At the PW91 level, a two-dimensional crystal of VZrHfSe6 (+1% equibiaxial in-plane strain) (remark: doubtful) shows a work function of 5.52 eV.
At the PBE level, a two-dimensional crystal of Cd2AsBr (+2.4% in-plane uniaxial strain perpendicular to the shortest lattice vector, other dimensions fixed) shows a work function of 4.63 eV.
According to PBE+SOC, a two-dimensional crystal of WNbSe4 (+1.5% equibiaxial in-plane strain) has a work function of 5.36 eV.
At the r2SCAN level, a sheet of HfTiTe4 (remark: doubtful) shows a work function of 4.91 eV.
According to PBE, a two-dimensional crystal of niobium(IV) sulfide (NbS2) has a work function of 6.07 eV.
According to revPBE, a sheet of TiSnS4 (-1.5% biaxial strain in its plane) (remark: doubtful) has a work function of 6.22 eV.
At the optB88-vdW level, a two-dimensional crystal of TiPBr (+3% in-plane uniaxial strain perpendicular to the shortest lattice vector, other dimensions fixed) shows a work function of 5.50 eV.
According to PBEsol, a two-dimensional crystal of CoNbTe2 has a work function of 4.42 eV.
According to MS2, a two-dimensional crystal of WNbS2Te2 (+1% equibiaxial in-plane strain) (remark: doubtful) has a work function of 5.00 eV.
At the PBE level, a two-dimensional crystal of TiHfSe2Te2 (in the HfZrSe2Te2 lattice) shows a work function of 5.09 eV.
According to r2SCAN, a two-dimensional crystal of Cu2SbPSe6 (remark: doubtful) has a work function of 4.90 eV.
At the r2SCAN+D3(BJ) level, a two-dimensional crystal of Ge2P2Te (-1.2% equibiaxial in-plane strain) shows a work function of 5.03 eV.
According to PBE, a two-dimensional crystal of SnZrSe4 has a work function of 5.87 eV.
At the LDA level, a two-dimensional crystal of tantalum(IV) telluride (TaTe2) shows a work function of 5.18 eV.
According to PBE, a two-dimensional crystal of MoSnSe4 has a work function of 5.31 eV.
At the LDA level, a two-dimensional crystal of SnZrSe3Te (+3% equibiaxial in-plane strain) (remark: doubtful) shows a work function of 5.81 eV.
According to PBE, a sheet of Au2Te2Se (on the lattice of Bi2Te2Se) has a work function of 4.46 eV.
At the PBEsol level, a sheet of VMoO5 (+2% uniaxial strain in its plane, at right angles to a shortest lattice vector, other dimensions held) shows a work function of 5.42 eV.
At the PBE level, a two-dimensional crystal of TiMoSe3Te (in the ZrTiSe3Te lattice) (remark: doubtful) shows a work function of 4.92 eV.
According to PBEsol, a two-dimensional crystal of carbon (C) (+1.2% equibiaxial in-plane strain) (remark: doubtful) has a work function of 4.41 eV.
According to PW91, a two-dimensional crystal of nickelous oxide (NiO) (-1% equibiaxial in-plane strain) has a work function of 4.95 eV.
At the LDA level, a two-dimensional crystal of platinous sulfide (PtS) shows a work function of 5.55 eV.
According to r2SCAN+D3(BJ), a two-dimensional crystal of Sn4Se3STe4 (+1% equibiaxial in-plane strain) (remark: doubtful) has a work function of 5.67 eV.
According to LDA, a sheet of ZrTiTe4 (+1.5% biaxial strain in its plane) has a work function of 5.15 eV.
According to PBE, a sheet of Ti2ZrSe6 has a work function of 5.31 eV.
According to r2SCAN, a two-dimensional crystal of HfSrTe6 (remark: doubtful) has a work function of 4.38 eV.
According to PBEsol, a two-dimensional crystal of iron monoselenide (FeSe) (in the FeTe lattice) (remark: doubtful: the cells may be in different spin or electronic states, so their differences needn't come from the stated change) has a work function of 4.31 eV.
According to PBEsol, a two-dimensional crystal of PtTaS3Se (+1% equibiaxial in-plane strain) has a work function of 4.99 eV.
At the PBEsol level, a two-dimensional crystal of NbTaPdS6 shows a work function of 5.64 eV.
At the PBEsol level, a sheet of ZrTiSe2Te2 (remark: doubtful) shows a work function of 4.92 eV.
At the r2SCAN+rVV10 level, a two-dimensional crystal of ReMo2S3Se3 (+1.5% equibiaxial in-plane strain) (remark: doubtful) shows a work function of 4.41 eV.
According to LDA, a two-dimensional crystal of titanium(II) chloride (TiCl2) has a work function of 4.32 eV.